Computed values

formula	space group	system	method	remark	result
tetragonal Mo₈Ti(100) slab	I4/mmm	film 9.4 angstroms in thickness	vdW-DF3-opt1	-	D(E) averaged from about 0.2 eV below to about 0.2 eV above E_F 0.852 states/eV per atom
orthorhombic AlTi₃(001) slab	Pmmn	film 10.1 angstroms in thickness	DFT-LDA	-	D(E) averaged from about 0.2 eV below to about 0.2 eV above E_F 1.213 states/eV per atom
rhombohedral NiBa₂Ge	R3m	-	mTASK	-	D(E) averaged from about 0.2 eV below to about 0.2 eV above E_F 0.727 states/eV per atom; Fermi-surface average of v_F 2.894 10⁵ m/s
rhombohedral Ni₃PtSc₄	R3̄m	-	r2SCAN+rVV10	-	D(E) averaged from about 0.2 eV below to about 0.2 eV above E_F 0.638 states/eV per atom
rhombohedral SnAlS₂(112̄0) slab	R3̄m	film 5.2 angstroms in thickness	BLYP	-	D(E) averaged from about 0.2 eV below to about 0.2 eV above E_F 0.401 states/eV per atom
InZn₂Mg₃	-	(110)-oriented film, ca. 9 Å thick, in the ordered crystal's own setting	SG4	doubtful	D(E) averaged from about 0.2 eV below to about 0.2 eV above E_F 0.478 states/eV per atom
Sb4SeTe5	Imm2	-	WC	-	D(E) averaged from about 0.2 eV below to about 0.2 eV above E_F 0.654 states/eV per atom
tetragonal Ni₂PdCo	P4/mmm	-	PBEsol+SOC	-	D(E) averaged from about 0.2 eV below to about 0.2 eV above E_F 1.128 states/eV per atom; maximum atom-resolved spin moment 1.778 μ_B; max. abs. orbital moment on a single atom 0.079 μ_B
tetragonal WV(110) slab	P4/nmm	film 8.7 angstroms in thickness	r²SCAN	-	D(E) averaged from about 0.2 eV below to about 0.2 eV above E_F 0.905 states/eV per atom
MgAu2ZnAl	P3m1	(11-20) surface, 6.7 Å film	DFT-LDA	doubtful	D(E) averaged from about 0.2 eV below to about 0.2 eV above E_F 0.291 states/eV per atom
rhombohedral CuAg₆	R3̄	-	r²SCAN	-	D(E) averaged from about 0.2 eV below to about 0.2 eV above E_F 0.255 states/eV per atom
wurtzite BiIn	-	-	HSE	-	D(E) averaged from about 0.2 eV below to about 0.2 eV above E_F 0.026 states/eV per atom